First-principles data

an O vacancy with added S near the interface of amorphous HfO2 on amorphous In3GaZn2O8, 0.1 Å into the amorphous HfO2 from interface 1 | HSE06 (remark: one site in one model; one charge is only metastable; the glass itself may hold the carrier; includes a wider rearrangement of the stack; this method missed its lab check) | (+2/+1) charge transition level above the VBM of amorphous In3GaZn2O8: 2.27 eV
near-interfacial V_O defect containing 2 added H atoms, a-Al2O3 on a-In3GaZn2O8, at a depth of 0.4 Å in amorphous In3GaZn2O8 from interface 1 | HSE06 (remark: one site in one model; one charge is only metastable; the passivant doesn't stay bonded at the defect; includes a wider rearrangement of the stack; this method missed its lab check) | (+4/+3) charge transition level above the VBM of amorphous In3GaZn2O8: 4.10 eV